With WC, we obtain for Y4HfZrN6 in C2/m (remark: doubtful: it includes the strain energy of another functional's geometry) an enthalpy of mixing ΔH_mix from the Immm end members Y2HfN3 and Y2ZrN3 of -0.482 meV atom⁻¹.